First-principles data

[HSE06] interstitial hydrogen near the interface between amorphous HfO2 and the underlying amorphous Al2O3, d = 5.8 Å from interface 1 into a-HfO2, bonding: 1 O (q = +1), 3 Hf (q = -1), EF = VBM of a-HfO2, reference: molecular H2 (remark: one site in one model; its depth differs with its charge; not checked against measurements): formation energy (charge -1) = 4.86 eV
[BEEF-vdW on rev-vdW-DF2 geometries] pristine (100) facet of Cu, ordered monolayer of the thiol C11H25NS (R-SH → RS* + ½ H2, R = 11-aminoundecyl), Γ = 4.51 molecules nm⁻², 2/cell (remark: not checked against measurements): work function of the uncoated surface = 4.73 eV
[HSE06-D3(BJ)//r2SCAN+rVV10] clean GaN(10-10), reaction GaCl3(g) → GaCl2* + Cl* (dissociative adsorption; GaCl2 goes to the Ga atom and Cl to the N atom) at two top atoms that face each other across a trough (bare Ga and bare N), 1.32 nm² cell (remark: not checked against measurements): adsorption energy before reaction (negative if bound) = -3.47 eV
[RPBE on rescaled r2SCAN geometries] titanium disilicide (#70), unsupported (010) film with a thickness of 3.09 nm, made, slab of 45 atomic planes with two silicon-terminated surfaces, each cut 0.72 Å above the next titanium plane, indexed with a shortest and c longest (remark: not checked against measurements): excess energy over the bulk crystal (0 K) = 0.098 eV/atom, excess energy per nominal surface area (0 K) = 1.70 J/m²
[HSE06] substitutional Cl on the O site in amorphous In-Zn-O (In:Zn = 1:5), in place of an O atom that was bonded to four Zn atoms at 1.96, 1.99, 2.01 and 2.09 Å (remark: a learned potential made the glass; not checked against measurements; one site in one model): reaction energy of filling the O vacancy (negative if favourable) (from ½Cl2, charge 0 when empty and +1 when filled, Fermi level at the conduction band minimum) = -2.30 eV, reaction energy of filling the O vacancy (negative if favourable) (from ½Cl2, charge +2 when empty and +1 when filled, Fermi level at the conduction band minimum) = -1.71 eV
[r²SCAN] interstitial hydrogen in amorphous indium hafnium zinc oxide (In:Hf:Zn = 3:1:2), mean over O sites coordinated by 3 In and 1 Zn (remark: a learned potential made the glass; not checked against measurements): energy relative to the average O site (charge +1) = -0.04 eV
[r2SCAN on r2SCAN+rVV10 geometries] TiSi2O6 in the amorphous state, one Xe atom, deepest energy well in a single cell, centered 3.15 Å from the closest atom of the undisturbed matrix, with a closest contact of 3.36 Å between Xe and O (remark: not checked against measurements; a learned potential made the glass; bonds of the glass change): solution energy (from the free gas, negative if bound) = 0.14 eV
[r2SCAN-D4/SMD//B3LYP-D4] the aqueous cleavage of the Sn-N bond of Sn(OH)3-NHSn(OH)3 (a cluster model of the oxidised surface of a nitride of Sn) by H3PO4, 3 further explicit waters, etchant at 1 mol/L, a path on which the metal first binds the new group (remark: this method missed its lab check; rough, as its top isn't a saddle; the metal has fewer neighbors than in many solids, so may react far more easily than its film; the metal may hold too few waters; ωB97M-V's barriers on metals are below measured ones; forms with a further bridge, which can be much lower, were left out): Gibbs energy barrier at 25 °C (largest rise from the reactants or any minimum reached first) = 72.3 kJ/mol, log10 of the Eyring rate per bond in s⁻¹ (25 °C, 1 mol/L of etchant) = 0.1
[r2SCAN-D4//ωB97X-D3(BJ)] gaseous SbCl2(NEtMe), name: dichloro(ethylmethylamido)antimony (remark: not checked against measurements; the ion is at best metastable): adiabatic ionization energy = 7.78 eV
[HISS] alpha-quartz silicon(IV) oxide, pair made of Ge substituting for Si and an interstitial Na atom, spin state with total moment 0 μB for defect charge +1 and 1 μB for defect charge 0, metastable form of the defect at charge 0 (remark: one charge is never the lowest (negative U); such values missed their lab check): relaxation energy (charge +1, from the geometry of charge 0) = 2.80 eV, Huang Rhys factor (charge +1, from the geometry of charge 0) = 96, effective phonon energy (charge +1, along the +1/0 configuration coordinate) = 27 meV, effective phonon energy (charge 0, along the +1/0 configuration coordinate) = 30 meV, emission width at 0 K (hole capture at charge 0) = 0.74 eV
[r2SCAN with semicore states] amorphous In-Ga mixed oxide with a molar In-to-Ga ratio of 2:1, In atom (bonded to 6 O at 2.08 to 2.41 Å), defect-free quenched configuration #7 (remark: such values missed their lab check, which had only other elements; a learned potential made the glass): quadrupole coupling C_Q of ¹¹⁵In = -244 MHz
[PBEsol] a CuInP2S6-type monolayer of AgBiP2Se6 in its polar form, the polar form is taken with its dipole pointing up, in an applied vertical field D/ε0, positive upward, atoms held fixed, steps are vacuum above minus below, without the applied field's own drop (remark: not checked against measurements): electrostatic potential step at 2 V/nm = 1312.7 mV
[r2SCAN with HSE06 band edges] Al7BN8 (#8), Mn substituting for Al, ordered alloy, Wyckoff position 4b, coordinated by 4 N at an average distance of 1.90 Å (remark: a charge may not be stable; this method missed its lab check): highest stable charge = 3 e
[HSE06-D3(BJ)//r2SCAN+rVV10] β-Si3N4(0001) with 6.0 NH2 and 6.0 NH per nm², etch step (*N)2(*NH)SiCl + H2O(g) → (*N)2(*NH)Si(OH) + HCl(g) (H2O replacing Cl), 1.50 nm² cell (remark: the saddle may be that of another motion): calculated gap of the thin slab with its surface states (at the transition state) = 3.71 eV
[r2SCAN on r2SCAN+rVV10 geometries] bare (100) face of TiN, Cl atom (in Cl4W; bonded to W, and to Ti of the surface; one of 4 alike) of reacted WCl6 (split into Cl4W (on N and Ti) and 2 × Cl (on Ti)), coverage 0.86 × 10¹⁴ cm⁻² (remark: other products may be lower): Bader charge of Cl (ground state) = -0.62 e, Bader charge of Cl (with the core hole, counting its charge) = -0.05 e, adsorbate's gain of Bader electrons with the core hole (which overstates the charge transfer) = 0.73, range of the initial-state Cl 2p3/2 shifts over the like atoms (highest less lowest) = 0.39 eV
[r²SCAN] bulk GaSb (F-43m) in which 1.56% of the gallium sites are occupied by tin (impurity density 2.7×10²⁰ cm⁻³), periodic doping, neutral charge state, lattice vectors held at pristine r2SCAN+rVV10 values, SOC off (remark: the same calculation in HSE06 missed its lab check; the sampled k-points may miss some valleys): Fermi level above the valence band edge = 0.915 eV, rise of the absorption edge = 0.441 eV, optical effective mass of the electrons = 0.156 m_e, unscreened plasma energy = 1.56 eV
[harmonic transition-state theory on r2SCAN+rVV10//rev-vdW-DF2] the reaction Ir(cod)(Cp)* → Ir(cyclo[CCH2CH2CHCHCH2CH2CH])(Cp)* + H* on Ir(111) precovered with 5.6 CO per nm², 1.61 nm² cell, cod: 1,5-cyclooctadiene (remark: the same calculation in rev-vdW-DF2 missed its lab check on clean surfaces' barriers; any barrier to entering the layer is left out; may be too fast, as any rise to the separated fragments isn't counted): log10 of the reaction probability per collision from the gas (300 °C, if the layer doesn't block it) = 0.0
[rev-vdW-DF2] clean (100) facet of ZrN, ordered monolayer of the thiol C4H10S (R-SH → RS* + ½ H2, R = butyl) (remark: this kind of calculation missed its lab check): packing density with the lowest energy per molecule (out of 3.18, 3.82 and 4.77) = 3.18 molecules/nm²
[r2SCAN ΔSCF on r2SCAN+rVV10 geometries] fluorinated monoclinic HfO2(-111), with 18.3 F per nm², Si atom (bonded to 3 H and N; Si-N 1.75 Å; one of 2 alike) of intact adsorbed trisilylamine, coverage 0.76 per nm² (remark: not checked against measurements; the surface is metastable, as it has a lower form; a bond of the surface opens): core-level Si 2p3/2 binding-energy shift (relative to Si bonded to 3 H and N in gaseous SiH3(NSi2H6)) = -0.43 eV, initial-state part of the Si 2p3/2 shift (relative to Si bonded to 3 H and N in gaseous SiH3(NSi2H6)) = 0.42 eV, final-state (screening) part of the Si 2p3/2 shift (relative to Si bonded to 3 H and N in gaseous SiH3(NSi2H6)) = -0.85 eV
[rev-vdW-DF2] Langmuir–Hinshelwood step cyclo[CCH(O)CH2CH2CCHCHCH2](a) + O(a) → cyclo[CCH(O)CH2CH2CCHCHCH](a) + OH(a) over Rh(100) (remark: this method missed its lab check): activation barrier from the separately adsorbed reactants = 1.09 eV
[PW6B95-D3(BJ)//ωB97X-D3(BJ)] gas-phase silylation Cu(dmap)2 + SiH2Cl2 → Cu(SiHCl2)(dmap) + Hdmap, Hdmap: 1-dimethylamino-2-propanol, dmap: 1-dimethylamino-2-propoxide (remark: not checked against measurements): reaction enthalpy at 298 K = 81.1 kJ/mol
[RPBE//rev-vdW-DF2] the reaction Pt(CH3)3(Cp)* → Pt(CH3)3* + (Cp)* on Si-terminated PtSi(011) (axes b < a < c) precovered with 2.5 H per nm², 1.58 nm² cell (remark: the path may rise further; only an estimate, as no saddle converged; the reactant is unbound in this method, so this means little): activation barrier from the adsorbed reactant = 0.41 eV
[PBEsol ΔSCF on r2SCAN+rVV10 geometries] (OH + H)/Ge(100)-(2×1) (one pair per dimer, all OH on one side of the row), Cl atom (in Cl3Ti; bonded to Ti; one of 3 alike) of the adsorbed product of the step O-H* + TiCl4 → O-TiCl3* + HCl, coverage 0.78 × 10¹⁴ cm⁻² (remark: not checked against measurements; the product may have lower forms): core-level Cl 2p3/2 binding-energy shift (relative to Cl bonded to Ti in gaseous TiCl4) = -2.33 eV
[transition-state theory on RPBE with PBEsol's prefactor] isolated Al adatom at the A-type step (square microfacet) of Zr(0001) (remark: the same calculation in r2SCAN+rVV10 missed its lab check on barriers; the program warned about an electronic state; the slab's magnetism may be an artefact; the prefactor is assumed, and may be tenfold off): rate per path of descending the step by exchange (25 °C) = 5.3e+09 s⁻¹, rate per path of descending the step by exchange (100 °C) = 2e+10 s⁻¹, rate per path of descending the step by exchange (250 °C) = 9e+10 s⁻¹
[r²SCAN] copper monoiodide (#216), shear plane (111), shear direction [1-10], remaining stresses zero: shortest Cu-I distance (among the unstrained crystal's neighbours, at the highest stress) = 2.58 Å, longest Cu-I distance (among the unstrained crystal's neighbours, at the highest stress) = 2.77 Å
[RPBE on r2SCAN geometries] InGaAs2, recoiling In atom, CuAu-ordered zinc blende structure, bonded to 4 As, 144-atom cell at 0 K, kicked along [-0.52 -0.3 1], 24° from pointing at a bonded neighbour, on a line that passes 1.1 Å from the As atom 2.4 Å ahead, one trajectory after a recoil of 17.2 eV (remark: not checked against measurements): energy stored in the relaxed damage = 4.36 eV
[harmonic transition-state theory on rev-vdW-DF2] reaction Ni(tmeda)(C2H5)Cl* + H* → Ni(tmeda)Cl* + C2H6* on Al-terminated NiAl(100), tmeda: tetramethylethylenediamine (remark: this method missed its lab check on barriers; a bond is so stretched that an adsorbate may be little more than its pieces; a pose with a barely broken bond is lower; an earlier saddle may be higher): log10 of the forward rate constant in s⁻¹ (200 °C, per site at unit coverages) = 13.0, log10 of the forward rate constant in s⁻¹ (300 °C, per site at unit coverages) = 13.1, log10 of the forward rate constant in s⁻¹ (400 °C, per site at unit coverages) = 13.1
[rev-vdW-DF2 on r2SCAN+rVV10 geometries] amorphous Si2N2O, reaction Si-O + CH3OH → Si-OCH3 + H-O of one molecule with one Si-O bond, at one 1.61 Å bond picked as typical, with the attacked Si bonded to 3 O and 1 N, and the leaving O to 2 Si at an angle of 114° to the bond (remark: not checked against measurements; a learned potential made the glass): energy of the molecule beside the bond before it reacts (relative to the free gas and the empty glass) = 1.74 eV
[RPBE//rev-vdW-DF2] C–H bond cleavage in adsorbed cyclopentadienyl to give cyclo[CCHCHCHCH]* + H* on Si/Ti-terminated Ti5Si3(0001) (remark: the program warned about an electronic state): activation barrier from the adsorbed reactant = 0.85 eV
[optB88-vdW//rev-vdW-DF2] cleavage of SiH2I2* into SiH2I* + I* on a NbSi2(10-12) slab terminated by Si and pre-covered by 7.8 CH3 per nm², periodic surface cell of 1.53 square nanometres (remark: not checked against measurements; the surface itself rearranges; an adsorbed state may be short-lived; it may split as it lands; may include a further rebuilding of the surface): reaction energy (each species adsorbed separately) = -0.60 eV
[CCSD(T)//ωB97X-D3(BJ)] gas-phase dissociative ionization e⁻ + ScCl3(NHMe2) → ScCl2(NHMe2) + Cl⁺ + 2 e⁻ (remark: not checked against measurements): thermochemical threshold energy at 0 K = 18.47 eV
[binary-encounter-Bethe (BEB) theory on Hartree-Fock orbitals with an ωB97M-V threshold] gaseous SePh2, name: diphenylselenium (remark: not checked against measurements): electron energy at the peak of the ionization cross section = 71 eV